DFT results

We ran r²SCAN+D3(BJ) on TiS3 (Cmcm) and found that its unit-cell edge length a is 4.975 Å, its b is 17.66 Å, its c lattice constant is 3.400 Å, its calculated density is 3.202 g cm⁻³ and its ⟨dNN⟩ is 2.239 Å. Measurements on TiS3 (P21/m) find a density of 3.22 g/cm³ (pycnometry). When ErRu₂GeC (Cmcm, No. 63) is calculated with PET-OMat-S (machine-learned potential), the B0 is 170 GPa. We ran r²SCAN on Zr₄IrRh₃As₄ (P-43m, No. 215) and found that its me* is 0.67 m₀. When AsF₄ (P1, No. 1) is calculated with r²SCAN+D3(BJ), the unit-cell edge length a is 4.703 Å, the b is 4.733 Å, the c lattice constant is 6.744 Å, the calculated density is 3.681 g cm⁻³ and the ⟨dNN⟩ is 1.740 Å. We ran r²SCAN+rVV10 on CTe₂ (Pa-3, No. 205) and found that its computed band-gap energy is 1.39 eV. We ran DFT-LDA on GeF₄ (C2/c, No. 15) and found that its computed lowest direct bandgap is 5.182 eV. We ran HSE on Cd₆S₂SeTe₃ (P3m1, No. 156) ((10-10)-plane biaxial strain: -2.4%) and found that its computed band-gap energy is 0.84 eV. We ran r²SCAN on Cr₄CP₃ (C2, No. 5) and found that its density of states N(E) averaged over approximately EF ± 0.4 eV is 0.645 states/eV per atom.